## Y2H2SeS3 (Pm), -1.5% uniaxial strain along [010]
HSE06+D3(BJ) results
lowest q = 0 optical phonon frequency ν_opt (minus sign if imaginary): 56.83 1/cm